Compound; Space group; Functional; Calculated smallest direct band-gap energy Eg,dir [eV]
AgHgGaTe3; Cm; hybrid DFT (HSE06); 0.34